DFT results

| formula | system | functional | remark | result |
|---|---|---|---|---|
| adsorbed OH on the Al/Co-terminated (110) surface of CoAl | cell cross-section 0.91 nm^2 | optB88-vdW//rev-vdW-DF2 | not checked against measurements | ΔEf per adsorbate at 1.1 nm^-2 vs. H2O(g) and H2(g), mean -0.92 eV; ΔEf per adsorbate at 4.4 nm^-2 vs. H2O(g) and H2(g), mean -1.05 eV |
| N adlayer on the Al-terminated θ-CuAl2(001) surface | cell cross-section 1.46 nm^2 | RPBE//rev-vdW-DF2 | not checked against measurements; the surface itself rearranges | average formation energy per adsorbed species at 10.9 per square nanometre, relative to N2 in the gas phase -1.30 eV; average formation energy per adsorbed species at 13.7 per square nanometre, relative to N2 in the gas phase -0.99 eV |
| O/RhSi(011) with Si termination (MnP-type, b < a < c setting) | cell cross-section 1.58 nm^2 | r2SCAN+rVV10//rev-vdW-DF2 | not checked against measurements; the surface itself rearranges; lies above a mixture of thinner and denser layers in rev-vdW-DF2 | average formation energy per adsorbed species at 5.1 per square nanometre, relative to O2 in the gas phase -2.42 eV; average formation energy per adsorbed species at 7.6 per square nanometre, relative to O2 in the gas phase -2.62 eV |
| atomic Br adsorbed on Al-terminated γ-TiAl(110) | cell cross-section 1.37 nm^2 | RPBE//rev-vdW-DF2 | not checked against measurements | average formation energy per adsorbed species at 0.7 per square nanometre, relative to Br2 in the gas phase -1.61 eV; average formation energy per adsorbed species at 2.9 per square nanometre, relative to Br2 in the gas phase -1.59 eV |
| layer of adsorbed CH3C on aluminum-terminated Al3Ta (110) | cell cross-section 1.4 nm^2 | RPBE//rev-vdW-DF2 | not checked against measurements; the surface itself rearranges; at best metastable in rev-vdW-DF2; lies above a mixture of thinner and denser layers in rev-vdW-DF2 | ΔEf per adsorbate at 9.3 nm^-2 vs. CH4(g) and H2(g), mean 3.54 eV |
| an adlayer of atomic N on Si-terminated HfSi(210) (axes b < c < a) | 1.07 nm² cell | RPBE//rev-vdW-DF2 | not checked against measurements; the surface itself rearranges; may be far too high, as forms that rebuild the surface were set aside | average formation energy per adsorbed species at 15.9 per square nanometre, relative to N2 in the gas phase -0.65 eV; average formation energy per adsorbed species at 16.8 per square nanometre, relative to N2 in the gas phase -0.58 eV |
| CH(ads) layer on NiSi(010) (Ni/Si-term., b < a < c) | cell cross-section 1.16 nm^2 | RPBE//rev-vdW-DF2 | not checked against measurements; the surface itself rearranges; lies above a mixture of thinner and denser layers in rev-vdW-DF2 | ΔEf per adsorbate at 11.3 nm^-2 vs. CH4(g) and H2(g), mean 2.06 eV |
| acac overlayer on the mixed Al/Sc termination of Al3Sc(111) | 2.03 nm² cell, acac: acetylacetonate | optB88-vdW//rev-vdW-DF2 | not checked against measurements; the surface itself rearranges; at best metastable in rev-vdW-DF2; may be far too high, as forms that rebuild the surface were set aside | average formation energy ΔE_form per adsorbed species at 4.4 adsorbates/nm², with gaseous CH4, H2O and H2 as references 3.86 eV |
| an adlayer of atomic C on Co(0001) | 0.85 nm² cell | optB88-vdW//rev-vdW-DF2 | not checked against measurements; the surface itself rearranges; lies above a mixture of thinner and denser layers in rev-vdW-DF2 | ΔEf per adsorbate at 7.1 nm^-2 vs. CH4(g) and H2(g), mean 1.80 eV; ΔEf per adsorbate at 9.4 nm^-2 vs. CH4(g) and H2(g), mean 1.75 eV |
| an adlayer of NH on Si-terminated PtSi(011) (axes b < a < c) | 1.58 nm² cell | rev-vdW-DF2 | not checked against measurements; the surface itself rearranges; lies above a mixture of thinner and denser layers in rev-vdW-DF2 | ΔEf per adsorbate at 5.1 nm^-2 vs. NH3(g) and H2(g), mean 0.29 eV; ΔEf per adsorbate at 10.8 nm^-2 vs. NH3(g) and H2(g), mean 0.48 eV |
| an adlayer of atomic I on Si-terminated Mo3Si(110) | 1.35 nm² cell | rev-vdW-DF2 | not checked against measurements | average formation energy per adsorbed species at 0.7 per square nanometre, relative to I2 in the gas phase -1.44 eV; average formation energy per adsorbed species at 1.5 per square nanometre, relative to I2 in the gas phase -1.46 eV; average formation energy per adsorbed species at 4.4 per square nanometre, relative to I2 in the gas phase -1.50 eV; average formation energy per adsorbed species at 5.2 per square nanometre, relative to I2 in the gas phase -1.51 eV; average formation energy per adsorbed species at 5.9 per square nanometre, relative to I2 in the gas phase -1.52 eV; average formation energy per adsorbed species at 6.7 per square nanometre, relative to I2 in the gas phase -1.37 eV |
| atomic Cl(ads) layer on ZrSi2(021) (Si-term., c < a < b) | cell cross-section 0.92 nm^2 | optB88-vdW//rev-vdW-DF2 | not checked against measurements; the surface itself rearranges; lies above a mixture of thinner and denser layers in rev-vdW-DF2 | average formation energy per adsorbed species at 7.6 per square nanometre, relative to Cl2 in the gas phase -2.12 eV |
| an adlayer of atomic O on Si-terminated TiSi(210) (axes b < c < a) | 0.97 nm² cell | r2SCAN+rVV10//rev-vdW-DF2 | not checked against measurements; the surface itself rearranges; may be too high, as it was run without spin | average formation energy per adsorbed species at 10.3 per square nanometre, relative to O2 in the gas phase -4.00 eV; average formation energy per adsorbed species at 12.3 per square nanometre, relative to O2 in the gas phase -3.93 eV; average formation energy per adsorbed species at 14.4 per square nanometre, relative to O2 in the gas phase -3.93 eV |
| adsorbed OH on the Al/Ni-terminated (110) surface of NiAl | cell cross-section 0.94 nm^2 | rev-vdW-DF2 | not checked against measurements | ΔEf per adsorbate at 1.1 nm^-2 vs. H2O(g) and H2(g), mean -0.73 eV |
| CH3O/Rh(211) | cell cross-section 1.07 nm^2 | r2SCAN+rVV10//rev-vdW-DF2 | the surface itself rearranges; may be far too high, as forms that rebuild the surface were set aside; the slab's lower magnetic state isn't used | average formation energy ΔE_form per adsorbed species at 14.1 adsorbates/nm², with gaseous CH4, H2O and H2 as references 1.76 eV |
| Al(CH3)/Mo(321) | cell cross-section 1.11 nm^2 | r2SCAN+rVV10//rev-vdW-DF2 | not checked against measurements; a forced packing, past saturation | average formation energy per adsorbate with respect to solid Al, CH4 gas and H2 gas, 13.5 adsorbates/nm² -0.16 eV |